crystal  symmetry  case  theory  remark  result  experiment
delafossite CuGaO2  R-3m  pressurized to 5 GPa  vdW-DF-cx  -  lowest Γ-point phonon frequency excluding acoustic modes (imaginary reported as negative) 113.1 1/cm  -
LaIrSi3  I4mm  -  GGA-PBE  -  ΔE_f -0.84 eV/atom  -
AgAlS2  P3m1  under uniaxial strain of +0.75% in the [0001] direction  GGA-PBE  -  calculated bandgap 1.64 eV  unstrained AgAlS2 (chalcopyrite, I-42d): band gap 3.13 eV
rock-salt BaTe  Fm-3m  +1.5% uniaxial strain along [110], other dimensions held  GGA-PBEsol  doubtful  average electron effective mass 0.35 m₀  -